orthorhombic Y2Sc3N5 (space group Immm, #71) by r²SCAN => lowest optical phonon at the zone centre (negative if imaginary) 114.5 cm⁻¹
cubic NbIr3 (space group Pm-3m, #221) by GGA-PBE => elastic constant C44 248.7 GPa, Poisson's ratio (Hill average) 0.242, longitudinal speed of sound in a polycrystal 5.639 km/s, transverse speed of sound in a polycrystal 3.289 km/s, elastic Debye temperature 439.6 K
rhombohedral GaAl3PAs3 (space group R3m, #160), biaxial ε∥ = -1%, (0001) plane by PET-MAD-S 1.6 (machine-learned potential) => energy relative to the unstrained cell 2.184 meV/atom, mean in-plane stress, positive in tension -1.618 GPa
InScNP (space group P3m1), +2.25% biaxial strain in the (0001) plane by WC => volume 19.6 Å³ per atom
GeSi2N4 (space group P21/m) by HSE06@PBE => calculated band gap 4.86 eV
monoclinic Al6N5Sb (space group Cm, #8) by MACE-MPA-0 (machine-learned potential) (remark: without LO-TO splitting) => highest zone-center phonon 740 cm⁻¹
monoclinic ordered Sb2S1.5Te1.5 (space group C2/m, #12) by LDA (remark: doubtful: it includes the strain energy of another functional's geometry) => formation energy -0.17 eV per atom
tetragonal PbCu2 (space group I4/mmm, #139), cell parameters taken from MgCu2 by r²SCAN => density of states within about 0.2 eV of the Fermi level 0.363 states/eV per atom, mean Fermi velocity 9.377 10⁵ m/s
cubic potassium trifluorozincate (space group Pm-3m, #221), cell parameters taken from KCdF3 by HSE06@PBE => calculated band gap 5.42 eV
trigonal Rb4GaVF12 (space group P-3m1, #164), uniaxially strained by +1.5% along [0001] by GGA-PBEsol (remark: without LO-TO splitting) => highest zone-center phonon 688 cm⁻¹
SrPbNb2O6 (space group P4/mmm), +3% biaxial strain in the (001) plane by optB86b-vdW => density of states within about 0.2 eV of the Fermi level 0.334 states/eV per atom, energy relative to the unstrained cell 25.21 meV/atom, mean in-plane stress, positive in tension 9.896 GPa
rock salt caesium chloride, biaxial ε∥ = +2%, (001) plane by GGA-PBEsol => static dielectric constant 6.6; vs measured: unstrained CsCl (Pm-3m): static permittivity = 6.95
trigonal Ge5Si (space group P3m1, #156), (0001)-plane biaxial strain: +2%, cell clamped out of plane by GGA-PBEsol (remark: without LO-TO splitting) => highest zone-center phonon 377 cm⁻¹
tetragonal GST-124 (space group I-4m2, #119) by LAK => volume 34.0 Å³ per atom
tetragonal silicon dioxide (space group I4_1/amd, #141) by vdW-DF-C09 => bulk modulus 228 GPa; vs measured: SiO2 (amorphous): bulk modulus = 36.5 GPa (isothermal)
orthorhombic PdIrSi (space group Amm2, #38), cell parameters taken from PdNiSi by GGA-PBEsol => mean distance to the nearest neighbour 2.373 Å, mean distance from the Ir site to its first shell of neighbours 2.587 Å